Q: What does LAK on r2SCAN geometries give for a Ga atom (bonded to 5 O; 3.46 Å from the defect) at an O vacancy holding one H (charge -1; as H on metal; the missing O was bonded to 1 Ga and 3 Zn; nearest metals Ga at 1.7 Å, Zn at 1.8 Å, Zn at 2.1 Å, Ga at 3.7 Å and In at 3.7 Å) in underdense amorphous InGaZnO₄ of density 4.75 g/cm³ (remark: such values missed their lab check; a learned potential made the glass; it may ionize in a larger cell; metals trap two of the electrons, and in HSE06 such forms are almost never as stable as charge +1)?
A: The quadrupole coupling C_Q of ⁷¹Ga is -9.6 MHz.